Calculated properties

At the optB86b-vdW+U level, the magnesium zinc tin oxide MgZn₂Sn₃O₆ (space group Fmm2) (remark: doubtful: it includes the strain energy of another functional's geometry) shows a mixing energy relative to MgSnO₂ and ZnSnO₂ in the I4mm structure of 6.647 meV per atom.